At the HSE06 level, Pt2FeW (P4/mmm, No. 123) shows an average DOS within approximately ±0.2 eV of the Fermi level of 0.302 states/eV per atom, a spin polarisation in the vicinity of the Fermi level of -13.08 % and a largest atomic spin magnetic moment of 3.473 μB. According to LDA, a (10-10) film of Ga5Ba (thickness ≈ 8 Å, Au substituted for the outermost Ga) (remark: doubtful) has an average DOS within approximately ±0.2 eV of the Fermi level of 0.437 states/eV per atom.